Computed values

tetragonal SrTiO3 in I4/mcm, Mg on Ti's site, charge -1, spin 1/2, about C1 symmetry, nucleus: O with 2 Ti at 1.90 to 2.06 Å and 4 Sr at 2.75 to 2.79 Å, 5.18 Å from the atom with the most spin | HSE (remark: this charge is never the stable one; some of the distortion may be the host's own; the sign means little, as η is near 1) | C_Q(¹⁷O) -1.19 MHz | η_Q 0.96
(110)-oriented NiF₂ surface, reaction NiCl* + F* + SiCl4(g) → NiCl2* + SiFCl3(g) at a top Ni atom (originally bonded to 5 F), lateral cell area of 1.20 nm² | RPBE//r2SCAN+rVV10 (remark: not checked against measurements; a state may be metastable) | reaction energy ΔE for taking up the ligand -0.32 eV
AlCl₃(ads) → AlCl₂(ads) + Cl(ads) on CoAl(110) with mixed Al/Co termination | harmonic transition-state theory on RPBE//rev-vdW-DF2 (remark: it probably has a faster way to split; DFT didn't follow the whole path) | log₁₀ of the forward rate constant k_f (s⁻¹) at 200 °C 7.2 | log₁₀ of the forward rate constant k_f (s⁻¹) at 300 °C 8.1 | log₁₀ of the forward rate constant k_f (s⁻¹) at 400 °C 8.8 | base-10 logarithm of the per-site reverse rate constant in s⁻¹ at 300 °C and unit coverages 5.8 | log10 γ at 300 °C, γ = reaction probability per gas-surface collision -0.3
the reaction CCC* → C2* + C* on Al/Rh-terminated RhAl(110) | rev-vdW-DF2 (remark: this method missed its lab check) | forward barrier E_a,fwd, referenced to the adsorbed reactant 1.44 eV
the second transition state in the aqueous cleavage of the Si-O bond of Si(CH3)-O at a corner of the cage Si4O6, whose other corners bear H (a cluster model of a low-k organosilicate) by HF with H3O⁺, 3 further explicit waters, etchant at 1 mol/L, its parts already together, associative path; at this point: Si-O breaks and 2 H transfers | B3LYP-D4/C-PCM | distance between the central Si and the leaving O 1.924 Å | magnitude of the imaginary vibrational frequency 363 cm^-1
Ta₂N (ditantalum nitride) in P3̄1m, Cu_N defect, lowest-energy inequivalent site | r²SCAN (remark: not checked against measurements) | dissolution energy of Cu with bulk Cu and N₂ as reference states 6.32 eV
clean Sb-terminated Si(001)-(2×1), reaction Ge (adatom) + Sb (top layer) → Ge (top layer) + Sb (adatom) (an adatom's exchange into the top layer), 2.36 nm² slab cell | transition-state theory on rev-vdW-DF2//r2SCAN+rVV10 (remark: not checked against measurements) | log₁₀ of the first-order rate constant for barrier crossing at 400 °C, in s⁻¹ 6.8 | log₁₀ of the first-order rate constant for barrier crossing at 600 °C, in s⁻¹ 8.1 | log₁₀ of the first-order rate constant for barrier crossing at 800 °C, in s⁻¹ 8.9 | log₁₀ of the first-order rate constant for barrier crossing at 1000 °C, in s⁻¹ 9.5
non-crystalline In–Ga–Zn oxide with [In]:[Ga]:[Zn] = 1:1:4, In atom (bonded to 6 O; 3.87 Å from the defect) at an O vacancy (charge 0; the missing O was bonded to 1 In and 3 Zn; nearest metals Zn at 1.5 Å, Zn at 1.7 Å, In at 1.9 Å, Zn at 2.5 Å and Zn at 3.6 Å) | HSE06 on r2SCAN geometries (remark: such values missed their lab check, which had only other elements; a learned potential made the glass) | C_Q(¹¹⁵In) 108 MHz
PSG with a 1:8 P:Si atomic ratio (modeled as Si₃₂P₄O₇₄), reaction Si-O + HBr → Si-Br + H-O of one molecule with one Si-O bond, one representative site, d(Si–O) = 1.61 Å, ∠Si–O–Si = 162°, attacked Si bound to 4 O, leaving O to 2 Si | PBE0-D3(BJ) on r2SCAN+rVV10 geometries (remark: not checked against measurements; the glass is a bond-switching model) | energy of the unreacted molecule adjacent to the bond vs. the isolated molecule and guest-free glass -0.39 eV
polar orthorhombic (Pca21) ZrO2 with Sc on 6.25% of the cation sites and compensating vacancies on 1.56% of the O sites, clamped to the polar phase's (111) plane at -2% biaxial strain, in its own lowest orientation, one quasi-random Zr30Sc2O63 cell | HSE06 on r2SCAN+rVV10 geometries (remark: not checked against measurements) | calculated E_g (counting any defect levels) 4.89 eV
gas-phase reaction YCp2(NHMe) → YCp2 + NHMe | a collision-limit estimate on ωB97M(2)//PBE0-D3(BJ) (remark: not checked against measurements) | upper-limit estimate of log10(k_∞ / s⁻¹) at T = 200 °C -22.9 | upper-limit estimate of log10(k_∞ / s⁻¹) at T = 300 °C -15.5 | upper-limit estimate of log10(k_∞ / s⁻¹) at T = 400 °C -10.3
hydrogenated amorphous silicon nitride (SiN:H) with 20% H (modelled as Si44N62H26), reaction Si-H + H2 → Si-H + H2 of one molecule with one Si-H bond, at one 1.48 Å bond picked as typical, with the attacked Si bonded to 1 H and 3 N, and the leaving H to 1 Si, at the transition state | r2SCAN+rVV10 (remark: the glass is a bond-switching model; other bonds change too) | imaginary-mode wavenumber with the rest of the host held rigid 1217 cm^-1 | separation between the Si under attack and the departing H 1.72 Å | internuclear distance r between the target silicon and the molecule's hydrogen atom that attacks it 1.67 Å | d(H_attacking–H_transferred) 1.13 Å | leaving-H to transferred-H distance 0.99 Å
the reaction CCHCHCCCHO* → CCHCHCCCO* + H* on Rh(211) | harmonic transition-state theory on rev-vdW-DF2 (remark: this method missed its lab check on barriers) | log₁₀ of the forward rate constant k_f (s⁻¹) at 200 °C 7.4 | log₁₀ of the forward rate constant k_f (s⁻¹) at 300 °C 8.4 | log₁₀ of the forward rate constant k_f (s⁻¹) at 400 °C 9.1 | base-10 logarithm of the per-site reverse rate constant in s⁻¹ at 300 °C and unit coverages 7.4
4H-SiC in P63mc, Ga on Si's site next to a vacancy of C, on the hexagonal site of Si and the quasi-cubic site of C, net spin 1 μB at charge 0 and 0 μB at charge -1, in a metastable form at charge 0 | r²SCAN (remark: a lower electronic state was found; such barriers missed their lab check, and real ones can be far lower) | classical electron capture barrier at charge 0 from the configuration coordinate diagram 0.00 eV | electron capture barrier from Marcus theory (initial charge state 0) 0.00 eV | nonradiative hole capture barrier in the Marcus approximation, charge state -1 before capture 1.00 eV
wurtzite Ga0.75Sc0.25N with Y on 8.33% of the cation sites, stress-free, one quasi-random Ga32Sc12Y4N48 cell | GGA-PBEsol (remark: not checked against measurements) | static dielectric constant perpendicular to c at fixed strain 11.54 | static relative permittivity ε_r along c at constant strain 14.82
alpha-quartz silica, C_Si defect, charge 0, atom: O with 1 C at 1.40 Å and 1 Si at 1.64 Å, 1.4 Å from the defect | HSE06 ΔSCF on r2SCAN geometries (remark: such values missed their lab check) | ΔBE(O 1s) vs. defect-free bulk 0.40 eV